Calculated properties

Crystal	Space group	Case	Functional	Remark	Change in work of separation per Hf solute atom vs. the undoped crystal, without surface relaxation [eV]	Peak cohesive stress in unrelaxed cleavage, approximated by the stress at r2SCAN's peak-stress opening [GPa]	Relative change in peak traction compared with the pure crystal, estimated at the r2SCAN peak opening [%]
molybdenum disilicide	I4/mmm, no. 139	cleavage along a (001) plane doped with Hf at Mo sites, C11b, Hf areal density 2.44 atoms/nm², i.e. 1 per 4 primitive cells of the cleavage plane, no net charge, cleavage between layers separated by 1.33 Å, symmetric Si termination	RPBE on rescaled r2SCAN geometries	not checked against measurements	-0.64	30.7	-4.7